Computed values

harmonic transition-state theory on r2SCAN+rVV10//rev-vdW-DF2 run on decomposition of surface-bound CH2CHCHCH2O to surface-bound CH2CHCHCHO and hydrogen adatom on Ru(0001) (remark: the same calculation in rev-vdW-DF2 missed its lab check on barriers) finished: log10 kf(200 °C) in s⁻¹ = 9.7, log10 kf(300 °C) in s⁻¹ = 10.3, log10 kf(400 °C) in s⁻¹ = 10.8, lg(k_rev/s⁻¹) at 300 °C, site-normalised, unit coverages = 3.8
harmonic transition-state theory on RPBE//rev-vdW-DF2 run on dissociation of adsorbed C2 into 2 C adatoms on Mo(321) finished: log10 kf(200 °C) in s⁻¹ = -3.7, log10 kf(300 °C) in s⁻¹ = -0.7, log10 kf(400 °C) in s⁻¹ = 1.4, lg(k_rev/s⁻¹) at 300 °C, site-normalised, unit coverages = 2.2
harmonic transition-state theory on r2SCAN+rVV10//rev-vdW-DF2 run on Al3Ta(110) surface reaction AlH(N(CH3)2) → AlH + N(CH3)2 (Al termination, all species adsorbed) (remark: the same calculation in rev-vdW-DF2 missed its lab check on barriers) finished: log10 kf(200 °C) in s⁻¹ = 1.8, log10 kf(300 °C) in s⁻¹ = 3.7, log10 kf(400 °C) in s⁻¹ = 5.1, lg(k_rev/s⁻¹) at 300 °C, site-normalised, unit coverages = 9.6
harmonic transition-state theory on r2SCAN+rVV10//rev-vdW-DF2 run on reaction Al(CH3CH(CH3)O)(N(CH3)2)* → Al(N(CH3)2)* + CH3CH(CH3)O* on Al-terminated Al3Ti(110) (remark: the same calculation in rev-vdW-DF2 missed its lab check on barriers) finished: log10 kf(200 °C) in s⁻¹ = 1.0, log10 kf(300 °C) in s⁻¹ = 3.1, log10 kf(400 °C) in s⁻¹ = 4.5, lg(k_rev/s⁻¹) at 300 °C, site-normalised, unit coverages = 9.2
harmonic transition-state theory on RPBE//rev-vdW-DF2 run on the reaction CH3CCH2* → CH3CCH* + H* on Si-terminated C54-TiSi2(111) finished: log10 kf(200 °C) in s⁻¹ = 7.4, log10 kf(300 °C) in s⁻¹ = 8.4, log10 kf(400 °C) in s⁻¹ = 9.1, lg(k_rev/s⁻¹) at 300 °C, site-normalised, unit coverages = 7.1
harmonic transition-state theory on r2SCAN+rVV10//rev-vdW-DF2 run on SiCl dissociation step on Ni/Si-terminated NiSi(111) (SiCl(a) → Cl(a) + Si(a)) (remark: the same calculation in rev-vdW-DF2 missed its lab check on barriers) finished: log10 kf(200 °C) in s⁻¹ = 5.6, log10 kf(300 °C) in s⁻¹ = 6.8, log10 kf(400 °C) in s⁻¹ = 7.6, lg(k_rev/s⁻¹) at 300 °C, site-normalised, unit coverages = 2.9
harmonic transition-state theory on RPBE//rev-vdW-DF2 run on the reaction SiH2N(CH3)2* → N(CH3)2* + SiH2* on Si-terminated Mo3Si(110) (remark: further bonds break past the saddle) finished: log10 kf(200 °C) in s⁻¹ = 6.2, log10 kf(300 °C) in s⁻¹ = 7.6, log10 kf(400 °C) in s⁻¹ = 8.6, lg(k_rev/s⁻¹) at 300 °C, site-normalised, unit coverages = 9.8
harmonic transition-state theory on RPBE//rev-vdW-DF2 run on cyclo[CH(SiCl2)CHCHCHCH](ads) → C5H5(ads) + SiCl2(ads) over Si-terminated TaSi2 (10-12) (remark: no saddle was found on the path) finished: log10 kf(200 °C) in s⁻¹ = 7.5, log10 kf(300 °C) in s⁻¹ = 8.9, log10 kf(400 °C) in s⁻¹ = 9.8, lg(k_rev/s⁻¹) at 300 °C, site-normalised, unit coverages = 6.6
harmonic transition-state theory on optB88-vdW//rev-vdW-DF2 run on Me-amd* + CH3OH* → HMe-amd* + CH3O* on the Ni(111) surface, HMe-amd: N,N'-dimethylacetamidine, Me-amd: N,N'-dimethylacetamidinate (remark: the same calculation in rev-vdW-DF2 missed its lab check on barriers) finished: log10 k_fwd (s⁻¹ per site, unit coverages) at 200 °C = 10.0, log10 k_fwd (s⁻¹ per site, unit coverages) at 300 °C = 10.1, log10 k_fwd (s⁻¹ per site, unit coverages) at 400 °C = 10.2, lg(k_rev/s⁻¹) at 300 °C, site-normalised, unit coverages = 10.2
harmonic transition-state theory on RPBE//rev-vdW-DF2 run on reaction Ta(N(CH3)2)5(NH)* → Ta(N(CH3)2)4(NH)* + N(CH3)2* on N-terminated ε-TaN(10-11) finished: log10 kf(200 °C) in s⁻¹ = 6.3, log10 kf(300 °C) in s⁻¹ = 7.5, log10 kf(400 °C) in s⁻¹ = 8.4, lg(k_rev/s⁻¹) at 300 °C, site-normalised, unit coverages = -22.5
harmonic transition-state theory on rev-vdW-DF2 run on reaction NiCp(NO)* → Ni(Cp)* + NO* on Si-terminated NiSi2(111) (remark: this method missed its lab check on barriers) finished: log10 kf(200 °C) in s⁻¹ = 8.6, log10 kf(300 °C) in s⁻¹ = 9.4, log10 kf(400 °C) in s⁻¹ = 10.0, log₁₀ of the surface reaction probability per collision from the gas phase at 300 °C = 0.0
harmonic transition-state theory on RPBE//rev-vdW-DF2 run on the reaction CH2* → CH* + H* on Si-terminated Mo5Si3(110) finished: log10 kf(200 °C) in s⁻¹ = 7.0, log10 kf(300 °C) in s⁻¹ = 8.0, log10 kf(400 °C) in s⁻¹ = 8.8, lg(k_rev/s⁻¹) at 300 °C, site-normalised, unit coverages = 6.9
harmonic transition-state theory on r2SCAN+rVV10//rev-vdW-DF2 run on the reaction IrF6* → IrF5* + F* on Ir(111) precovered with 7.8 Si per nm², 1.03 nm² cell (remark: the same calculation in rev-vdW-DF2 missed its lab check on clean surfaces' barriers; the surface itself rearranges; an adsorbed state may be short-lived; it may split as it lands; may be too fast, as any rise to the separated fragments isn't counted; further bonds break past the saddle) finished: log10 kf(200 °C) in s⁻¹ = 12.5, log10 kf(300 °C) in s⁻¹ = 12.5, log10 kf(400 °C) in s⁻¹ = 12.5
harmonic transition-state theory on RPBE//rev-vdW-DF2 run on surface dissociation step NH2* + * → NH* + H* on Al/Sc-terminated Al3Sc(111) finished: log10 kf(200 °C) in s⁻¹ = 3.2, log10 kf(300 °C) in s⁻¹ = 4.9, log10 kf(400 °C) in s⁻¹ = 6.2, lg(k_rev/s⁻¹) at 300 °C, site-normalised, unit coverages = 0.0
harmonic transition-state theory on RPBE//rev-vdW-DF2 run on the reaction WCl6* + B* → WCl5* + BCl* on W(110) (remark: only an estimate, as no saddle converged; further bonds break past the saddle) finished: log10 k_fwd (s⁻¹ per site, unit coverages) at 200 °C = 7.0, log10 k_fwd (s⁻¹ per site, unit coverages) at 300 °C = 8.0, log10 k_fwd (s⁻¹ per site, unit coverages) at 400 °C = 8.7, lg(k_rev/s⁻¹) at 300 °C, site-normalised, unit coverages = -17.5
harmonic transition-state theory on rev-vdW-DF2 run on the reaction Cu(P(CH3)3)(acac)* → Cu(CH3C(O)CHC(CH2)O)(P(CH3)3)* + H* on Al-terminated θ-CuAl2(001), acac: acetylacetonate (remark: this method missed its lab check on barriers; a bond is so stretched that an adsorbate may be little more than its pieces; a reactant or product has no intact minimum) finished: log10 kf(200 °C) in s⁻¹ = -3.6, log10 kf(300 °C) in s⁻¹ = -0.7, log10 kf(400 °C) in s⁻¹ = 1.4
harmonic transition-state theory on rev-vdW-DF2 run on reaction Rh(cod)(Cp)* → Rh(cyclo[CH2CH2CHCHCH2CHCHCH])(Cp)* + H* on Rh(111), cod: 1,5-cyclooctadiene (remark: this method missed its lab check on barriers) finished: log10 kf(200 °C) in s⁻¹ = 5.7, log10 kf(300 °C) in s⁻¹ = 7.0, log10 kf(400 °C) in s⁻¹ = 8.0, log₁₀ of the surface reaction probability per collision from the gas phase at 300 °C = 0.0
harmonic transition-state theory on optB88-vdW//rev-vdW-DF2 run on the reaction NH2NH* → NHNH* + H* on Cu(111) (remark: the same calculation in rev-vdW-DF2 missed its lab check on barriers) finished: log10 kf(200 °C) in s⁻¹ = -0.3, log10 kf(300 °C) in s⁻¹ = 2.2, log10 kf(400 °C) in s⁻¹ = 4.0, lg(k_rev/s⁻¹) at 300 °C, site-normalised, unit coverages = 6.8
harmonic transition-state theory on RPBE//rev-vdW-DF2 run on surface reaction SiH2N(CH3)2* → SiHN(CH3)2* + H* on the Si-terminated MnP-type RhSi(011) surface (axes b < a < c) finished: log10 kf(200 °C) in s⁻¹ = 8.8, log10 kf(300 °C) in s⁻¹ = 9.6, log10 kf(400 °C) in s⁻¹ = 10.2, lg(k_rev/s⁻¹) at 300 °C, site-normalised, unit coverages = 9.5
harmonic transition-state theory on rev-vdW-DF2 run on formation of O* and P* from PO* on the Si-terminated IrSi(011) slab (bulk lattice parameters b < a < c) (remark: this method missed its lab check on barriers) finished: log10 kf(200 °C) in s⁻¹ = -0.6, log10 kf(300 °C) in s⁻¹ = 1.8, log10 kf(400 °C) in s⁻¹ = 3.6, lg(k_rev/s⁻¹) at 300 °C, site-normalised, unit coverages = 12.6
harmonic transition-state theory on rev-vdW-DF2 run on CH2CH* → CH2* + CH* on Si-terminated NbSi2(10-12) (remark: this method missed its lab check on barriers; the barrier may be far too high, as the path may not begin at the reactant's lowest pose) finished: log10 kf(200 °C) in s⁻¹ = 5.4, log10 kf(300 °C) in s⁻¹ = 6.7, log10 kf(400 °C) in s⁻¹ = 7.7, lg(k_rev/s⁻¹) at 300 °C, site-normalised, unit coverages = 3.7
harmonic transition-state theory on r2SCAN+rVV10//rev-vdW-DF2 run on surface dissociation step CH2CC* + * → CHCC* + H* on Al/Ni-terminated NiAl(110) (remark: the same calculation in rev-vdW-DF2 missed its lab check on barriers) finished: log10 kf(200 °C) in s⁻¹ = 1.1, log10 kf(300 °C) in s⁻¹ = 3.2, log10 kf(400 °C) in s⁻¹ = 4.7, lg(k_rev/s⁻¹) at 300 °C, site-normalised, unit coverages = 4.4
harmonic transition-state theory on r2SCAN+rVV10//rev-vdW-DF2 run on scission of surface-bound CCHC(CHC)CHC into surface-bound CCHCCHC and CHC on Co(0001) (remark: the same calculation in rev-vdW-DF2 missed its lab check on barriers; its magnetic state may differ from rev-vdW-DF2's) finished: log10 kf(200 °C) in s⁻¹ = 1.3, log10 kf(300 °C) in s⁻¹ = 3.4, log10 kf(400 °C) in s⁻¹ = 4.9, lg(k_rev/s⁻¹) at 300 °C, site-normalised, unit coverages = 3.9
harmonic transition-state theory on rev-vdW-DF2 run on AlH2(CH3)* → AlH2* + CH3* on Al-terminated RuAl(100) (remark: this method missed its lab check on barriers) finished: log10 kf(200 °C) in s⁻¹ = 0.5, log10 kf(300 °C) in s⁻¹ = 2.6, log10 kf(400 °C) in s⁻¹ = 4.1, lg(k_rev/s⁻¹) at 300 °C, site-normalised, unit coverages = 6.0, log₁₀ of the surface reaction probability per collision from the gas phase at 300 °C = 0.0
harmonic transition-state theory on RPBE//rev-vdW-DF2 run on decomposition of surface-bound Pt(CH2CHCH2) to surface-bound Pt(CH2CHCH) and hydrogen adatom on Pt(111) (remark: the barrier may be too low, as DFT didn't follow the whole path) finished: log10 kf(200 °C) in s⁻¹ = 3.7, log10 kf(300 °C) in s⁻¹ = 5.3, log10 kf(400 °C) in s⁻¹ = 6.4, lg(k_rev/s⁻¹) at 300 °C, site-normalised, unit coverages = 9.2
harmonic transition-state theory on optB88-vdW//rev-vdW-DF2 run on the reaction SiFI2* → SiI2* + F* on Co/Si-terminated CoSi(100) (remark: the same calculation in rev-vdW-DF2 missed its lab check on barriers) finished: log10 kf(200 °C) in s⁻¹ = -4.9, log10 kf(300 °C) in s⁻¹ = -1.7, log10 kf(400 °C) in s⁻¹ = 0.5, lg(k_rev/s⁻¹) at 300 °C, site-normalised, unit coverages = 0.2
harmonic transition-state theory on r2SCAN+rVV10//rev-vdW-DF2 run on reaction OH* → H* + O* on Mo/Si-terminated tetragonal MoSi2(110) (remark: the same calculation in rev-vdW-DF2 missed its lab check on barriers) finished: log10 kf(200 °C) in s⁻¹ = 6.3, log10 kf(300 °C) in s⁻¹ = 7.5, log10 kf(400 °C) in s⁻¹ = 8.3, lg(k_rev/s⁻¹) at 300 °C, site-normalised, unit coverages = 2.6
harmonic transition-state theory on rev-vdW-DF2 run on reaction SiH2OCH3* → SiHOCH3* + H* on Si-terminated ZrSi2(021) (axes c < a < b) (remark: this method missed its lab check on barriers) finished: log10 kf(200 °C) in s⁻¹ = 7.7, log10 kf(300 °C) in s⁻¹ = 8.5, log10 kf(400 °C) in s⁻¹ = 9.1, lg(k_rev/s⁻¹) at 300 °C, site-normalised, unit coverages = 8.0
harmonic transition-state theory on rev-vdW-DF2 run on reaction Ti(N(CH3)2)3(NH2)(Cp)* → Ti(N(CH3)2)3(Cp)* + NH2* on N/Ti-terminated TiN(100) (remark: this method missed its lab check on barriers) finished: log10 kf(200 °C) in s⁻¹ = 10.9, log10 kf(300 °C) in s⁻¹ = 12.2, log10 kf(400 °C) in s⁻¹ = 13.1, lg(k_rev/s⁻¹) at 300 °C, site-normalised, unit coverages = 10.8